clean Pt(111), surface Pt atom (bonded to H and 9 Pt; 0.1 Å above the adsorbate-free surface's top heavy atom; one of 2 alike) beside reacted dicobalt hexacarbonyl tert-butylacetylene (split into C12H9Co2O6 (on Pt) and H (on Pt)), coverage 0.94 per nm² by r2SCAN ΔSCF on r2SCAN+rVV10 geometries (remark: its lab check passed, but had no case like this; other products may be lower) => BE(Pt 4f7/2) relative to the Fermi edge with single-line experimental calibration 70.92 eV, ΔBE(Pt 4f7/2) vs. the substrate peak -0.15 eV, initial-state term of ΔEB(Pt 4f7/2) relative to the substrate line -0.35 eV, final-state component of the Pt 4f7/2 CLS (referenced to the substrate line) 0.20 eV